compound, case, functional, remark, result
amorphous-phase MgSiO₃, one H2O molecule, transition-state theory on r2SCAN+rVV10, "not checked against measurements; a learned potential made the glass; may hold only below about 10^-10 Pa; for the intact gas, which may also react with the glass; uncertain by an order of magnitude or more; a real film may be far more permeable; in some cells a lower path may be missing, or one of the path's saddles is unconfirmed, so the barrier may be too low, or the gas reacts beyond the saddle, or the top is approximate, as no saddle converged", "log10 P (P in mol m⁻¹ s⁻¹ Pa⁻¹, dilute gas, 25 °C, median of 5 cells) -37.7"
amorphous SnO2, "one Ar atom, at one cell's bottleneck, in a ring of 5 Sn and 5 O atoms, centred 1.1 Å from the nearest atom of the undisturbed glass, closest contact Ar to O 2.54 Å", transition-state theory on r2SCAN+rVV10, not checked against measurements; a learned potential made the glass; bonds of the glass change; a lower path may be missing; uncertain by an order of magnitude or more; a real film may be far more permeable, "log₁₀[P/(mol m⁻¹ s⁻¹ Pa⁻¹)] (that cell, dilute gas, 25 °C) -98.4; log₁₀[P/(mol m⁻¹ s⁻¹ Pa⁻¹)] (that cell, dilute gas, 200 °C) -67.3; log₁₀[P/(mol m⁻¹ s⁻¹ Pa⁻¹)] (that cell, dilute gas, 400 °C) -51.5"
amorphous As2Se3, one CH4 molecule, transition-state theory on PBE0-D3(BJ) on r2SCAN+rVV10 geometries, "not checked against measurements; a learned potential made the glass; uncertain by an order of magnitude or more; a real film may be far more permeable; in some cells one of the path's saddles is unconfirmed, so the barrier may be too low, or a lower path may be missing", "log10 P (P in mol m⁻¹ s⁻¹ Pa⁻¹, dilute gas, 25 °C, median of 5 cells) -30.5; log10 P (P in mol m⁻¹ s⁻¹ Pa⁻¹, dilute gas, 200 °C, median of 5 cells) -24.7; log10 P (P in mol m⁻¹ s⁻¹ Pa⁻¹, dilute gas, 400 °C, median of 5 cells) -21.6"
amorphous-phase La₂Si₂O₇, one Ne atom, transition-state theory on r2SCAN on r2SCAN+rVV10 geometries, "not checked against measurements; a learned potential made the glass; uncertain by an order of magnitude or more; a real film may be far more permeable; in some cells the energy may include a settling of the glass, or the top is approximate, as no saddle converged, or the gas only turns or shifts at the saddle", "log10 P (P in mol m⁻¹ s⁻¹ Pa⁻¹, dilute gas, 25 °C, median of 5 cells) -39.5; log10 P (P in mol m⁻¹ s⁻¹ Pa⁻¹, dilute gas, 200 °C, median of 5 cells) -30.0; log10 P (P in mol m⁻¹ s⁻¹ Pa⁻¹, dilute gas, 400 °C, median of 5 cells) -25.1; log10 P (P in mol m⁻¹ s⁻¹ Pa⁻¹, dilute gas, 900 °C, median of 5 cells) -20.3"
normal-density SiO₂ continuous random network generated by bond switching, "one NO molecule, at one cell's bottleneck, in a ring of 7 Si and 7 O atoms, centred 2.37 Å from the nearest atom of the undisturbed glass, closest contact N to O 2.50 Å", transition-state theory on r2SCAN+rVV10, "not checked against measurements; the glass is a bond-switching model; the search can miss sites where the gas takes an electron or reacts; one of the path's saddles is unconfirmed, so the barrier may be too low; uncertain by an order of magnitude or more; a real film may be far more permeable", "log₁₀[P/(mol m⁻¹ s⁻¹ Pa⁻¹)] (that cell, dilute gas, 25 °C) -21.0; log₁₀[P/(mol m⁻¹ s⁻¹ Pa⁻¹)] (that cell, dilute gas, 200 °C) -19.0; log₁₀[P/(mol m⁻¹ s⁻¹ Pa⁻¹)] (that cell, dilute gas, 400 °C) -17.9; log₁₀[P/(mol m⁻¹ s⁻¹ Pa⁻¹)] (that cell, dilute gas, 900 °C) -16.6"
amorphous-phase Ta₂O₅, one Ne atom, transition-state theory on PBE0-D3(BJ) on r2SCAN+rVV10 geometries, "not checked against measurements; a learned potential made the glass; uncertain by an order of magnitude or more; a real film may be far more permeable; in some cells the top is approximate, as no saddle converged, or the barrier is only a lower bound for its path", "log10 P (P in mol m⁻¹ s⁻¹ Pa⁻¹, dilute gas, 25 °C, median of 5 cells) -39.5; log10 P (P in mol m⁻¹ s⁻¹ Pa⁻¹, dilute gas, 200 °C, median of 5 cells) -30.1; log10 P (P in mol m⁻¹ s⁻¹ Pa⁻¹, dilute gas, 400 °C, median of 5 cells) -25.3"
amorphous SiBCN with 8% H (modelled as Si28B24N54C8H10), one Xe atom, transition-state theory on PBE0-D3(BJ) on r2SCAN+rVV10 geometries, "not checked against measurements; the glass is a bond-switching model; uncertain by an order of magnitude or more; a real film may be far more permeable; in some cells what the saddle joins is unconfirmed, or a structure isn't fully relaxed, or the barrier is only a lower bound for its path, or one of the path's saddles is unconfirmed, so the barrier may be too low", "log10 P (P in mol m⁻¹ s⁻¹ Pa⁻¹, dilute gas, 25 °C, median of 5 cells) -65.2; log10 P (P in mol m⁻¹ s⁻¹ Pa⁻¹, dilute gas, 200 °C, median of 5 cells) -46.5; log10 P (P in mol m⁻¹ s⁻¹ Pa⁻¹, dilute gas, 400 °C, median of 5 cells) -37.0"
amorphous-phase Sc₂O₃, "one H2 molecule, at one cell's bottleneck, in a ring of 3 Sc and 3 O atoms, centred 1.8 Å from the nearest atom of the undisturbed glass, closest contact H to Sc 1.94 Å", transition-state theory on r2SCAN+rVV10, "not checked against measurements; a learned potential made the glass; for the intact gas, which may also react with the glass; uncertain by an order of magnitude or more; a real film may be far more permeable", "log₁₀[P/(mol m⁻¹ s⁻¹ Pa⁻¹)] (that cell, dilute gas, 25 °C) -49.5; log₁₀[P/(mol m⁻¹ s⁻¹ Pa⁻¹)] (that cell, dilute gas, 200 °C) -36.3; log₁₀[P/(mol m⁻¹ s⁻¹ Pa⁻¹)] (that cell, dilute gas, 400 °C) -29.7"